Simulation summary

compound; space group; system; method; computed minimum direct energy gap [eV]
Ga8TeSe7; #156; under uniaxial strain of +1% in the [11-20] direction; vdW-DF-C09; 0.460
Mg3NAs; #62; -; HSE06@PBE; 2.319
PbGeCl6; P312; -; revPBE; 2.397
natrite (soda ash); -; +2.4% (001) biaxial strain, out-of-plane dimension fixed; rSCAN; 4.335